According to PET-OMat-S (machine-learned potential), Ti4GeN2 in Cmcm (+1.5% uniaxial strain parallel to [100]) has an average volume per atom of 13 Å3/atom.